When olivine-type CoPO₄ is calculated with r²SCAN+U shifted to the HSE06 gap, the n_a(589 nm) is 2.35, the real part of the refractive index for E ∥ b at 589 nm is 1.90 and the n (E ∥ c, λ = 589 nm) is 2.20. We ran r²SCAN shifted to the HSE06 gap on NaBaCuF₆ [P312] and found that its ordinary refractive index at 589 nm is 1.53 and its n (E ∥ c, λ = 589 nm) is 1.54. When ZnC₄N₂H₄I₂ [P2₁/m] is calculated with r²SCAN+rVV10 shifted to the HSE06 gap, the real part of the refractive index for E ∥ b at 589 nm is 1.85, the refractive index n at 25° from [100] (λ = 589 nm) is 1.90 and the refractive index at 589 nm at 45° to the c axis is 2.20. We ran r²SCAN shifted to the HSE06 gap on CdBeSe₂ [Pna2₁] and found that its n_a(589 nm) is 2.53, its real part of the refractive index for E ∥ b at 589 nm is 2.61 and its n (E ∥ c, λ = 589 nm) is 2.60. We ran r²SCAN+rVV10 shifted to the HSE06 gap on Cs₂MoO₂S₂ [P2₁/c] and found that its refractive index n at 24° from [100] (λ = 589 nm) is 1.98, its real part of the refractive index for E ∥ b at 589 nm is 2.03 and its refractive index at 589 nm at 50° to the c axis is 2.28. We ran r²SCAN+U shifted to the HSE06 gap on Sr₃LaCo₂Ta₂O₁₂ [Pm] and found that its real part of the refractive index for E ∥ b at 589 nm is 2.17, its index of refraction at 589 nm approximately perpendicular to the bc-plane is 2.19 and its refractive index at 589 nm at 5° to the c axis is 2.42. When C₅H₅N₉O₆ [P1̄] is calculated with r²SCAN+rVV10 shifted to the HSE06 gap, the 589 nm refractive index along an indicatrix axis inclined at 50° to b is 1.64, the refractive index n at 32° from [100] (λ = 589 nm) is 1.96 and the refractive index at 589 nm at 32° to the c axis is 2.13. We ran r²SCAN+rVV10 shifted to the HSE06 gap on ordered GaSb₀.₅P₀.₅ [P4̄m2] and found that its ordinary refractive index at 589 nm is 3.94 and its n (E ∥ c, λ = 589 nm) is 3.92.